Calculated properties

Calculations on the complex formed by a C dopant on an O site and a Nb dopant on a Hf site in monoclinic hafnia (charge -2, spin 1/2, on the O site with 4 Hf at a mean 2.20 Å, about C1 symmetry, nucleus: Hf with 7 O at 2.05 to 2.27 Å, 3.43 Å from the atom with the most spin) with HSE06 yield a local spin population from Voronoi analysis of 0.004 electrons and a d contribution to the site's PAW-sphere spin magnetisation of 0.003 electrons. With r²SCAN on r²SCAN+rVV10 geometries, we obtain for a C atom (bonded to 3 H and Pt, and to Ru of the surface) of intact adsorbed Pt(MeCp)Me3 on (2×2)-O/Ru(0001) (0.25 ML, hcp hollow) (coverage 0.99 per nm²) (remark: partly dissociated, with a bond stretched by over 18%) a ΔN_Bader of the adsorbate (core-hole state minus ground state, overestimates charge transfer) of 0.71. With r2SCAN, we obtain for an O atom (bonded to 2 In, 1 Ga and 1 Zn; 2.91 Å from the defect) at interstitial H (charge -1; as a hydroxyl; nearest metals In at 2.6 Å, In at 2.7 Å, In at 2.7 Å, In at 2.7 Å and In at 2.7 Å) in amorphous In-Ga-Zn-O (In:Ga:Zn = 4:1:1) (remark: such values missed their lab check; a learned potential made the glass; the structure isn't a minimum in HSE06; it may ionize in a larger cell; metals trap two of the electrons, and in HSE06 such forms are almost never as stable as charge +1) a ¹⁷O quadrupole coupling constant (C_Q) of -2.58 MHz and an asymmetry η_Q of the quadrupole coupling tensor of 0.71. Calculations on a C atom (bonded to H and 2 O) of intact adsorbed HCOOH on bare Si0.5Ge0.5(100) in the p(2×2) buckled-dimer reconstruction (coverage 0.82 per nm²) with r²SCAN on r²SCAN+rVV10 geometries (remark: one random arrangement of the alloy) yield an atoms-in-molecules (AIM) charge on C in the ground state of 1.62 e. Calculations on gaseous RuH2(CO) (name: carbonyldihydridoruthenium) with binary-encounter-Bethe (BEB) theory on G0W0 levels//ωB97X-D3(BJ) (remark: not checked against measurements) yield a total electron-impact ionization cross section at 70 eV of 11.0 Å², a total electron-impact ionization cross section at 100 eV of 10.8 Å², a total electron-impact ionization cross section at 200 eV of 8.76 Å², a total electron-impact ionization cross section at 500 eV of 5.27 Å² and a total electron-impact ionization cross section at 1000 eV of 3.23 Å². Calculations on the gas-phase ion-pair formation e⁻ + Ni(CO)2(NCMe) → Ni(CO)2⁻ + MeCN⁺ + e⁻ (NCMe: acetonitrile) with ωB97M-V//ωB97X-D3(BJ) (remark: not checked against measurements; unsure, as CCSD(T) disagrees; the double hybrid and the other functionals disagree) yield a thermochemical threshold at 0 K of 12.36 eV. Calculations on SiH3N(CH3)2* dissociation into SiH2N(CH3)2* and H* on the Si-terminated (112) surface of tetragonal MoSi2 with 6.5 preadsorbed Br atoms per nm² (1.24 nm² cell) with harmonic transition-state theory on rev-vdW-DF2 (remark: this method missed its lab check on clean surfaces' barriers; the surface itself rearranges; the layer rearranges into a higher form than its reference, and a lower one may exist; the layer has a lower arrangement that the search missed; may be too fast, as any rise to the separated fragments isn't counted) yield a log10 k_fwd (s⁻¹) at 200 °C of 3.6, a log10 k_fwd (s⁻¹) at 300 °C of 5.4 and a log10 k_fwd (s⁻¹) at 400 °C of 6.7. With r²SCAN molecular dynamics, we obtain for the recoil ejection of ZrF2 from the surface of fluorinated monoclinic ZrO2(001) surface with 7.5 bridging fluorine atoms per square nanometre (kick along the outward normal to the group ZrF2 as a whole with ligands that it shared with its neighbours, which has 4 Zr-O and 2 F-Zr bonds to the surface and whose Zr lies 1.14 Å below the highest atom, 1.07 nm² cell at 0 K, one trajectory after a recoil of 13.88 eV, the departing fragment being the kicked atoms with any ligands that hung on them, less any that have broken away) a rise of the departing fragment at 134.03 fs of 3.54 angstrom, a rise of the departing fragment at 167.03 fs of 4.03 angstrom, a rise of the departing fragment at 203.03 fs of 4.50 angstrom and a rise of the departing fragment at 242.03 fs of 5.02 angstrom. With transition-state theory with Eckart tunneling on PBE0-D3(BJ)//ωB97X-D3(BJ), we obtain for the gas-phase protolysis TaH3Cp2 + N2H4 → TaH3(NH2NH)Cp + CpH (remark: the same calculation in ωB97M-V missed its lab check on rates) a log10 k_HPL at 100 °C (k in cm³/molecule/s) of -32.5, a log10 k_HPL at 200 °C (k in cm³/molecule/s) of -28.7, a log10 k_HPL at 300 °C (k in cm³/molecule/s) of -26.2 and a log10 k_HPL at 400 °C (k in cm³/molecule/s) of -24.4. With PBEsol on r²SCAN geometries, we obtain for the recoil ejection of O from the surface of initially bare Al(100), then modified (added O: 3.1 per nm²) (kick along the outward normal to the O atom, which has 3 O-Al bonds to the surface and is outermost, 1.27 nm² cell at 0 K) (remark: the same calculation in r2SCAN missed its lab check on differences between elements' cohesive energies) a rigid dissociation energy for loss of neutral O (no atoms relaxed) of 8.25 eV. With r²SCAN ΔSCF, we obtain for Bi on La's site in hexagonal La2O3 (P-3m1) (charge +2, on the O site with 4 La at 2.37 to 2.45 Å, atom: O with 1 Bi at 2.21 Å and 5 La at 2.65 to 3.25 Å, 2.2 Å from the defect) (remark: such values missed their lab check) an O 1s XPS chemical shift vs. the equivalent site in the defect-free crystal of 0.91 eV, an O 1s binding energy minus its site-averaged value in the defect-free lattice of 0.65 eV, an initial-state component of the oxygen 1s XPS chemical shift, referenced to the same crystallographic site in the defect-free host of 1.10 eV and a core-hole screening component of the oxygen 1s XPS chemical shift vs. the same crystallographic site in the defect-free crystal of -0.19 eV. With rev-vdW-DF2, we obtain for the band of the umbrella of CH3 bonded to N (mixed with the antisymmetric deformation of CH3 bonded to Si; 2 modes per cell) at the reacting site after the step SiMe3(NMe2) → SiMe3* + NMe2* on bare (111)-oriented Ag (1.2 nm² cell) (remark: such values missed their lab check in r2SCAN+rVV10; the product may have lower forms) an intensity-weighted average harmonic wavenumber of 1390 cm-1. With r²SCAN+rVV10, we obtain for monoclinic Hf0.5Zr0.5O2 (P21/c) missing 1.56% of its O atoms, with the resulting vacancies uncompensated (clamped to the polar phase's (111) plane at +2% biaxial strain, in its own lowest orientation, one quasi-random Hf16Zr16O63 cell) (remark: not checked against measurements) a theoretical E_gap (counting any defect levels) of 1.87 eV. Calculations on an O atom (bonded to 4 Zn; 3.64 Å from the defect) at interstitial H (charge +1; as a hydroxyl; nearest metals Zn at 2.4 Å, Zn at 2.4 Å, Zn at 2.5 Å, Zn at 2.6 Å and Zn at 2.8 Å) in a-GaZnO (Ga:Zn = 1:5) with r2SCAN (remark: not checked against measurements; a learned potential made the glass; includes a lasting rearrangement of the glass; without the cell's charged background, about 0.2 eV higher per unit of positive charge; with the core hole its sign may differ) yield a ΔE_B(O 1s, initial state) with respect to the pristine-film O average of -0.31 eV and a defect-induced initial-state shift in the O 1s binding energy of the same atom of -0.18 eV. With r²SCAN-D4/SMD//B3LYP-D4, we obtain for the aqueous cleavage of the Si-O bond of SiF3-OSiH3 (a cluster model of SiO2) by F⁻ (4 further explicit waters, etchant at 1 mol/L, associative path) (remark: this method missed its lab check) a ΔG_PC relative to isolated reactants (T = 25 °C) of -30.8 kJ/mol. Calculations on In on Ga's site next to a vacancy of Ga in wurtzite GaN (P63mc) (charge 0, spin 3/2, about Cs symmetry, nucleus: Ga with 4 N at 1.93 to 1.94 Å, 1.94 Å from the atom with the most spin) with PBEsol on HSE06 geometries yield a ⁶⁹Ga nuclear quadrupole coupling eQV_zz/h of 7.19 MHz and a local spin population from Voronoi analysis of 0.001 electrons.